First-principles data

## thermal (plasma-free) ALD of Rh on Rh(111), RhCl3 + Zn(C2H5)2 chemistry, doses: 10 Pa for 2 s then 100 Pa for 10 s, with 5 s purges
a mean-field microkinetic model on r2SCAN+rVV10//rev-vdW-DF2 (worse than guessing on published processes) results
remark: this model missed its lab check; saturation is unsure, as dense layers rebuild the surface; the slab's lower magnetic state isn't used; no growth of Rh, with solid C favoured; that may be false, as this functional puts deposition too far uphill; the cycles swing, perhaps falsely, and their mean is taken
net growth per cycle (GPC) of Rh at 100 °C: 0.019 atoms/nm²